| compound | symmetry | system | method | remark | result |
|---|---|---|---|---|---|
| Zn10Au4RhIr | Cmmm, #65 | - | DFT-LDA | doubtful: it includes the strain energy of another functional's geometry | mixing energy relative to IrAu2Zn5 and RhAu2Zn5 in the I4/mmm structure -0.024 meV atom⁻¹ |
| RhTa2 | I4/mcm, #140 | (100) surface, t_film = 12.5 Å | r2SCAN meta-GGA | - | surface formation energy 2.73 J/m² |
| Pd4Ge | Cmmm, #65 | (100) surface, t_film = 4.0 Å | rev-vdW-DF2 | - | work function Φ 5.08 eV |
| Ba3SiO | Pnma, #62 | (001) surface, t_film = 7.4 Å | DFT (PBEsol) | - | surface formation energy 0.39 J/m² |
| ZnCaAsCl | R-3m, #166 | 2D form, 2 monolayers | r2SCAN+D3(BJ) | - | ionization potential 5.07 eV |
| Al4Ga3InP8 | R3m, #160 | lead incorporated on the aluminum sublattice (PbAl) (site 2 of 4), 1 in every 12 substituted | DFT (PBEsol) | doubtful | net spin magnetic moment per cell 0.234 Bohr magnetons; largest local spin magnetic moment μ_spin 0.027 Bohr magnetons |
| MnV15 | Cmmm, #65 | tungsten incorporated on the vanadium sublattice (W(V)) (site 1 of 7), 1 in every 30 substituted | r2SCAN-L | - | density of states within about 0.4 eV of the Fermi energy 1.471 states/eV per atom |
| TiPt4Au4 | Cm | - | HISS | - | calculated band gap 0.00 eV |